1. crystalline Os₃Ru electrode on ZrO₂, with 4.5 O/nm² at the interface: DFT (r2SCAN) (remark: a learned potential made the glass; this method failed its lab check) EWF 5.056 eV
2. Ca on amorphous Al2O3: DFT (r2SCAN) (remark: a learned potential made the glass; this method failed a lab check: effective work function on HfO₂) EWF 3.263 eV